Q: What does RPBE give for Sc on Ni's site in Ni (space group Fm-3m) (remark: this method missed its lab check)?
A: The relaxation volume ΔV_rel is 7.9 Å3, the slope of the defect formation energy versus biaxial strain in the (111) plane (tensile positive) is -125 meV/% and the strain derivative of the defect formation energy under uniaxial tension along [100] is -25 meV/%.

Q: What does r²SCAN+rVV10 give for a Si atom (bonded to 3 Cl and Si; one of 2 alike) of intact adsorbed Si2Cl6 on NiSi(010) (clean surface, Pnma indexing, b = shortest axis) (at a coverage of 0.89/nm²) (remark: the thin slab distorts; the surface is metastable, as it has a lower form; at best metastable, as a reacted form is lower)?
A: The shortest Si–Cl bond is 2.03 Å, the maximum bond distance r_max(Si–Cl) is 2.05 Å, the length of the Si–Si bond is 2.36 Å and the height z (z = 0 at the top heavy atom of the adsorbate-free surface) is 3.9 Å.

Q: What does RPBE//rev-vdW-DF2 give for scission of SiI₂CH₂CHCH₂* into SiICH₂CHCH₂* and I* on Si-terminated MnP-type RhSi(011) (cell axes ordered b < a < c) (remark: no saddle, as the path falls straight to the products)?
A: The forward barrier on the proposed reaction coordinate, measured from the adsorbed reactant is 0.27 eV.

Q: What does PBEsol on HSE06 geometries give for the model's 20 In atoms bonded to four P in the In0.5Ga0.5P in a stack of In₀.₅Ga₀.₅P coherently grown on (001)-oriented GaAs (remark: atoms' shifts narrowly missed their lab check; one small model of the interface; the alloy is an ordered stand-in)?
A: The mean initial-state ΔBE(In 3d) relative to the In₀.₅Ga₀.₅P interior average is 0.00 eV, the minimum initial-state In 3d core-level shift relative to the mean line inside the In₀.₅Ga₀.₅P is -0.01 eV and the maximum indium 3d binding-energy shift neglecting final-state relaxation, relative to the In₀.₅Ga₀.₅P-interior mean is 0.01 eV.